- ZrMn3Zn9 (C2/m): r2SCAN smallest zinc–zinc separation d_min 2.52 Å, nearest-neighbour Mn–Zn distance 2.54 Å, nearest-neighbour Zr–Zn distance 2.99 Å
- Bi2Fe2Al2O9 (Pbam): r²SCAN+U nearest-neighbour Fe–O distance 1.83 Å, nearest-neighbour Al–O distance 1.89 Å, nearest-neighbour Bi–O distance 2.12 Å
- Rb2Cu3FeF12 (P1): r²SCAN+U nearest-neighbour Cu–F distance 1.88 Å, nearest-neighbour Fe–F distance 1.91 Å, nearest-neighbour Rb–F distance 2.86 Å
- SrRhGa3 (P63/mmc): r2SCAN nearest-neighbour Rh–Ga distance 2.51 Å, nearest-neighbour Sr–Ga distance 3.19 Å
- PaCu4Al2 (I4/mmm): r2SCAN smallest copper–copper separation d_min 2.46 Å, smallest aluminum–aluminum separation d_min 2.54 Å, nearest-neighbour Pa–Cu distance 2.77 Å
- NaClO2 (C2/c): r2SCAN nearest-neighbour Cl–O distance 1.57 Å, nearest-neighbour Na–O distance 2.39 Å
- SrLa4Al5 (P4/mmm): r2SCAN nearest-neighbour La–Al distance 3.28 Å, nearest-neighbour Sr–Al distance 3.42 Å
- Cr2IrB2 (Pnnm): r2SCAN smallest boron–boron separation d_min 1.77 Å, nearest-neighbour Ir–B distance 2.12 Å, nearest-neighbour Cr–B distance 2.25 Å
- barium fluorapatite (Ba5(PO4)3F): r2SCAN nearest-neighbour P–O distance 1.55 Å, nearest-neighbour Ba–F distance 2.55 Å, nearest-neighbour Ba–O distance 2.66 Å
- Ba2Mg3AgGe4 (P-4m2): r2SCAN nearest-neighbour Mg–Ge distance 2.70 Å, nearest-neighbour Ag–Ge distance 2.75 Å, nearest-neighbour Ba–Ge distance 3.55 Å
- Co2Fe3V(PO4)6 (P1): r²SCAN+U nearest-neighbour P–O distance 1.50 Å, nearest-neighbour V–O distance 1.79 Å, nearest-neighbour Fe–O distance 1.91 Å, nearest-neighbour Co–O distance 2.12 Å
- In2Rh2O7 (Fd-3m): r2SCAN nearest-neighbour Rh–O distance 1.96 Å, nearest-neighbour In–O distance 2.15 Å
- La5C2I9 (P-1): r²SCAN+rVV10 smallest carbon–carbon separation d_min 1.47 Å, nearest-neighbour La–C distance 2.34 Å, nearest-neighbour La–I distance 3.19 Å
- BiCuS2 (Pm): r2SCAN nearest-neighbour Cu–S distance 2.28 Å, nearest-neighbour Bi–S distance 2.58 Å
- RbLiMgS2 (I-4m2): r2SCAN nearest-neighbour Li–S distance 2.45 Å, nearest-neighbour Mg–S distance 2.45 Å, nearest-neighbour Rb–S distance 3.60 Å
- KNa2Sn2I7 (Imm2): r²SCAN+rVV10 nearest-neighbour Sn–I distance 2.99 Å, nearest-neighbour Na–I distance 3.14 Å, nearest-neighbour K–I distance 3.70 Å